Computed values

Compound	Space group	System	Method	Remark	Result
Ga$_2$Zn$_3$Pt$_3$	Pmm2, No. 25	cell parameters taken from Pt$_3$Cd$_3$Ga$_2$	GGA-PBEsol	-	mean distance to the nearest neighbour 2.676 Å; mean distance from the Zn site to its 12 nearest neighbours 2.908 Å
hexagonal zinc(II) sulfide	-	under biaxial strain of -3.6% in the (11$\bar{2}$0) plane, other dimensions fixed	GGA-PBE	-	mean distance to the nearest neighbour 2.299 Å; shortest distance from S to its first shell of neighbours 2.299 Å; longest distance from S to its first shell of neighbours 2.307 Å
Pt$_2$Fe	I4/mmm, No. 139	cell parameters taken from FeNi$_2$	GGA-PBEsol	-	mean distance to the nearest neighbour 2.392 Å; mean distance from the Pt site to its 12 nearest neighbours 2.494 Å
lanthanum yttriate (LaYO$_3$)	P3m1, No. 156	+1.5% strain along [0001], no Poisson relaxation	GGA-PBEsol	-	mean distance to the nearest neighbour 2.314 Å; shortest distance from La to its first shell of neighbours 2.332 Å; longest distance from La to its first shell of neighbours 2.596 Å
Zr8Al2C3N3	P-3m1	-	GGA-PBE	doubtful	mean distance to the nearest neighbour 2.381 Å; lattice constant c 25.14 Å
PtSnSe$_4$	P$\bar{3}$m1, No. 164	+1.5% strain along [11$\bar{2}$0], no Poisson relaxation	PBE+D3(BJ)	-	mean distance to the nearest neighbour 2.630 Å; shortest distance from Se to its first shell of neighbours 2.537 Å; longest distance from Se to its first shell of neighbours 2.742 Å
FeTlCs$_2$F$_6$	Fm$\bar{3}$m, No. 225	sheared by +3.38% between the [110] and [001] axes	LDA	-	mean distance to the nearest neighbour 2.228 Å; shortest distance from Fe to its first shell of neighbours 1.923 Å; longest distance from Fe to its first shell of neighbours 1.923 Å
IrCoNi2Si4	Pm	+2.4% biaxial strain in the (001) plane, other dimensions held	GGA-PBEsol	-	mean distance to the nearest neighbour 2.322 Å; shortest distance from Co to its first shell of neighbours 2.325 Å; longest distance from Co to its first shell of neighbours 2.800 Å
Sn$_3$ZnO$_4$	P4mm, No. 99	cell parameters taken from CdSn$_3$O$_4$	PBE+D3(BJ)	-	mean distance to the nearest neighbour 2.099 Å; mean distance from the Zn site to its 4 nearest neighbours 2.020 Å
gallium(III) antimonide (GaSb)	-	cell parameters taken from AlSb	GGA-PBE	-	mean distance to the nearest neighbour 2.695 Å; mean distance from the Ga site to its 4 nearest neighbours 2.695 Å
AlIn$_2$N$_3$	Immm, No. 71	cell parameters taken from Sc$_2$AlN$_3$	r²SCAN	-	mean distance to the nearest neighbour 2.111 Å; mean distance from the In site to its 6 nearest neighbours 2.229 Å
L12 TiPt3	Pm-3m	on the lattice of TiAl3	GGA-PBEsol	-	mean distance to the nearest neighbour 2.792 Å; mean distance from the Pt site to its 12 nearest neighbours 2.792 Å
WSTe	P-6m2	+2.4% biaxial strain in the (0001) plane, other dimensions held	PBE+D3(BJ)	-	mean distance to the nearest neighbour 2.588 Å; shortest distance from Te to its first shell of neighbours 2.711 Å; longest distance from Te to its first shell of neighbours 2.711 Å
SrZn2Sb2	P-3m1	on the lattice of CaZn2Sb2	r²SCAN	-	mean distance to the nearest neighbour 2.783 Å; mean distance from the Sr site to its 6 nearest neighbours 3.256 Å
antifluorite disodium oxide	-	under biaxial strain of +2.4% in the (110) plane, other dimensions fixed	GGA-PBEsol	-	mean distance to the nearest neighbour 2.414 Å; shortest distance from Na to its first shell of neighbours 2.414 Å; longest distance from Na to its first shell of neighbours 2.451 Å
InSb3S6	-	sheet	GGA-PBEsol	-	mean distance to the nearest neighbour 2.621 Å; height between the outermost atoms 6.356 Å; lattice constant a 3.837 Å; lattice constant b 6.709 Å; mean distance from the S site to its first shell of neighbours 2.735 Å
Si$_7$C$_3$Ge$_4$	R3m, No. 160	under biaxial strain of -3% in the (0001) plane, other dimensions fixed	GGA-PBE	-	mean distance to the nearest neighbour 2.089 Å; shortest distance from Ge to its first shell of neighbours 2.267 Å; longest distance from Ge to its first shell of neighbours 2.367 Å
RhCo	P2$_1$/m, No. 11	cell parameters taken from CoFe	GGA-PBEsol	-	mean distance to the nearest neighbour 2.364 Å; mean distance from the Rh site to its 8 nearest neighbours 2.462 Å
Ga$_3$N$_2$P	P3m1, No. 156	under biaxial strain of +2.4% in the (0001) plane, other dimensions fixed	r²SCAN	-	mean distance to the nearest neighbour 2.042 Å; shortest distance from N to its first shell of neighbours 1.953 Å; longest distance from N to its first shell of neighbours 2.094 Å
SnNbSe$_4$	-	2D form, cell parameters taken from NbSnS$_4$	GGA-PBE	-	mean distance to the nearest neighbour 2.618 Å; height between the outermost atoms 3.272 Å; mean distance from the Se site to its 3 nearest neighbours 2.667 Å
Ca$_2$H$_2$ClBr	P4mm, No. 99	under biaxial strain of -3% in the (001) plane, other dimensions fixed	PBE+D3(BJ)	-	mean distance to the nearest neighbour 2.453 Å; shortest distance from H to its first shell of neighbours 2.231 Å; longest distance from H to its first shell of neighbours 2.277 Å
TaHfC$_2$	Pm, No. 6	sheared by +1.5% between the [001] and [010] axes	r²SCAN	-	mean distance to the nearest neighbour 2.248 Å; shortest distance from Hf to its first shell of neighbours 2.272 Å; longest distance from Hf to its first shell of neighbours 2.321 Å
SnTa$_3$S$_8$	-	2D form	GGA-PBEsol	-	mean distance to the nearest neighbour 2.471 Å; height between the outermost atoms 2.897 Å; lattice constant a 7.060 Å; mean distance from the Ta site to its 6 nearest neighbours 2.468 Å
Al$_5$InN$_6$	P3m1, No. 156	under biaxial strain of -2.4% in the (0001) plane, other dimensions fixed	LDA	-	mean distance to the nearest neighbour 1.873 Å; shortest distance from Al to its first shell of neighbours 1.841 Å; longest distance from Al to its first shell of neighbours 1.874 Å
CuAu$_2$Pd$_2$Co	Pm, No. 6	under biaxial strain of +2% in the (001) plane, other dimensions fixed	GGA-PBE	-	mean distance to the nearest neighbour 2.643 Å; shortest distance from Pd to its first shell of neighbours 2.582 Å; longest distance from Pd to its first shell of neighbours 2.931 Å
Heusler InAu$_2$Yb	-	under biaxial strain of +1.5% in the (111) plane, other dimensions fixed	GGA-PBEsol	-	mean distance to the nearest neighbour 2.950 Å; shortest distance from Au to its first shell of neighbours 2.943 Å; longest distance from Au to its first shell of neighbours 3.000 Å
InHgO	Cmme	-	GGA-PBEsol	-	mean distance to the nearest neighbour 2.292 Å; lattice constant a 6.711 Å; lattice constant b 10.28 Å; lattice constant c 3.449 Å
YNbO4	P21/c	on the lattice of InNbO4	GGA-PBE	-	mean distance to the nearest neighbour 1.982 Å; mean distance from the Y site to its 6 nearest neighbours 2.278 Å
Zr$_3$HfSe$_8$	R$\bar{3}$m, No. 166	sheared by +1.8% between the [0001] and [1$\bar{1}$00] axes	r²SCAN	-	mean distance to the nearest neighbour 2.676 Å; shortest distance from Hf to its first shell of neighbours 2.644 Å; longest distance from Hf to its first shell of neighbours 2.914 Å
Zr$_3$PbBa$_2$O$_9$	P4/mmm, No. 123	cell parameters taken from Ba$_2$PbTi$_3$O$_9$	GGA-PBEsol	-	mean distance to the nearest neighbour 2.137 Å; mean distance from the Zr site to its 6 nearest neighbours 1.977 Å
PtPdSi2	Pmn21	+2.4% uniaxial strain along [100], other dimensions held	GGA-PBEsol	-	mean distance to the nearest neighbour 2.428 Å; shortest distance from Pd to its first shell of neighbours 2.417 Å; longest distance from Pd to its first shell of neighbours 2.926 Å
TaHfCSi	R3m, No. 160	under biaxial strain of +2.4% in the (0001) plane, other dimensions fixed	GGA-PBE	-	mean distance to the nearest neighbour 2.382 Å; shortest distance from C to its first shell of neighbours 2.232 Å; longest distance from C to its first shell of neighbours 2.290 Å